Compound	Symmetry	System	Functional	Remark	Result
AgInSe	Cmcm	on the lattice of KInSe	BEEF-vdW	-	calculated band gap 0.00 eV
RuPb4P4	P1	-	HSE06	-	volume 23.9 Å³/atom
KRb₃Sr₄Bi₄	I4mm, no. 107	+3.6% biaxial strain in the (001) plane, other dimensions held	r2SCAN	-	energy relative to the unstrained cell 11.46 meV/atom; mean in-plane stress, positive in tension 0.993 GPa
SrO	P6₃/mmc, no. 194	started as P63/mmc	HSE06	doubtful: it includes the strain energy of another functional's geometry	energy relative to the rocksalt structure 63.69 meV/atom
Ir₇In	Fm3̄m, no. 225	-	SOGGA	-	calculated band gap 0.00 eV
GaAl₄As₂P₃	I4̄m2, no. 119	-	PBEsol	-	bulk modulus 80 GPa
Zr5Pt3	P-4m2	-	EAM (force field)	-	elastic constant C11 215.3 GPa; elastic constant C12 75.41 GPa; elastic constant C13 87.54 GPa; elastic constant C33 230.9 GPa; elastic constant C44 7.29 GPa
Cs₂Cu₂Cl₂IBr	Amm2, no. 38	-	HSE06	-	lattice constant a 7.581 Å; lattice constant b 4.444 Å; lattice constant c 15.74 Å; density 4.199 g/cm³; mean distance to the nearest neighbour 2.721 Å; shortest distance from Cs to its first shell of neighbours 3.466 Å
Ca₃CdO₄	Pmmm, no. 47	-	LDA	-	volume 12.9 Å³/atom
Cd₄SSe₂Te	R3m, no. 160	+2% biaxial strain in the (10-10) plane	LDA	-	energy relative to the unstrained cell 4.960 meV/atom; mean in-plane stress, positive in tension 1.440 GPa
Mg₂VTaN₄	P2/m, no. 10	-	PBEsol+SOC	-	calculated band gap 0.00 eV
YZrP₂	R3̄m, no. 166	-	PET-MAD-S 1.6 (machine-learned potential)	without LO-TO splitting	highest zone-center phonon 314 cm-1